Calculated properties

At the DFT (PBEsol) level, Mg diffusion along the fcc Cu Σ3[1-10](112) STGB (remark: the same calculation in r2SCAN missed its lab check) shows a substitutional magnesium energy relative to the most stable magnesium state there of 0.00 eV, an energy of the Mg–vacancy complex on Cu sites above the most stable Mg configuration there of 0.62 eV and an energy difference between the Mg interstitial or interstitialcy and the most stable state of Mg there of 1.13 eV.